Mg$_2$ScPd in F$\bar{4}$3m, (110) facet, thickness t = 9.4 Å
functional: HSE06
work function: 3.47 eV

La3AuZn2, (110) film, about 8 Å thick, with Ag for the outermost Au
functional: r2SCAN
work function: 3.10 eV

PdCu3 in I4/mmm, (100) surface, 5.5 Å film
functional: HSE06
remark: doubtful: the k-mesh, or the interpolation on it, may be too coarse
work function: 4.33 eV

Mg2Pd in I4/mcm, (100) surface, 6.3 Å film
functional: HSE06
work function: 3.32 eV

La$_6$CSb$_2$, film, in (111) orientation,, approximately 12 Å thick, indexed in the ordered unit cell, with Y on the outermost La sites
functional: rev-vdW-DF2
work function: 3.69 eV

ZrSb in Cmcm, (010) surface, 5.2 Å film
functional: mTASK
work function: 4.22 eV

SrCu$_3$Ge$_2$ in C2/m, (110) facet, thickness t = 3.9 Å
functional: PBEsol
work function: 3.50 eV

MgNi2As in Cmcm, (010) surface, 4.8 Å film
functional: r2SCAN
work function: 3.98 eV